Calculated properties

Task: estimate the r2SCAN result for Cd substituting for Cu in 3R beta-CuCNS [R3m] (6.25% Cd).
Answer: net spin magnetic moment per cell 1 Bohr magnetons and largest atomic spin magnetic moment 0.185 Bohr magnetons

Task: estimate the PBEsol result for a neutral P vacancy (next to 3 Al and 1 Ga) in GaAl7P8 [P-42m] (64-atom cell).
Answer: net spin magnetic moment per cell 0.999 Bohr magnetons and largest atomic spin magnetic moment 0.164 Bohr magnetons